[optB88-vdW//rev-vdW-DF2] RhCl(PF3)2* + B* → Rh(PF3)2* + BCl* step on the (111) surface of Rh (remark: the same calculation in rev-vdW-DF2 missed its lab check): transition-state energy relative to the separately adsorbed reactants = 0.38 eV
[rev-vdW-DF2] reaction RhCl3* + Si* → RhCl2* + SiCl* on Si-terminated MnP-type RhSi(011) (axes b < a < c) (remark: this method missed its lab check; the saddle has no imaginary mode on a rigid slab; the barrier may be too low, as DFT didn't follow the whole path): transition-state energy relative to the separately adsorbed reactants = 0.21 eV